| crystal | system | method | remark | electron affinity χ [eV] |
|---|---|---|---|---|
| Bi₂MnTe₄ | free-standing 2D crystal, biaxial strain ε∥ = +1.6% | HSE06 | - | 3.94 |
| Al₄TeSeS₂ | free-standing 2D crystal | B3LYP+D3(BJ)-ATM | doubtful | 3.27 |
| PbSe | sheet | r²SCAN | doubtful | 4.35 |
| Mo₂SeS₃ | free-standing 2D crystal | r²SCAN | - | 4.06 |
| BiSbTe₃ | free-standing 2D crystal, biaxial strain ε∥ = +1.6% | r2SCAN+rVV10 | - | 4.46 |
| GeBi₂Te₄ | free-standing 2D crystal, biaxial strain ε∥ = +1% | PBEsol | - | 4.38 |
| ScBi₂SbSe₂Te₄ | free-standing 2D crystal | PBE | doubtful | 4.54 |
| stannous telluride (SnTe) | free-standing 2D crystal | PBE | - | 3.40 |
| MoSSe | free-standing 2D crystal | HSE06 | doubtful | 3.44 |
| SnTiZrS₆ | free-standing 2D crystal, in the ZrTiSnSe₆ lattice | LDA | doubtful | 5.84 |
| GeSb₂Se₂Te₂ | free-standing 2D crystal, +1% in-plane uniaxial strain perpendicular to the shortest lattice vector | LDA | doubtful | 4.10 |
| NiBr2 | sheet, -1% uniaxial strain in its plane, at right angles to a shortest lattice vector | PBEsol | - | 5.15 |